Calculated properties

rhombohedral MgCdSnGeO6 [R3, No. 146] ((0001) biaxial strain, ε = +1.5%) was studied in PBE0@PBE, where its calculated minimum direct band gap equals 3.838 eV.
Within DFT-PBEsol, rhombohedral NaSn2As2 [R-3m, No. 166] is found to have a formation energy per atom of -0.3 eV/atom.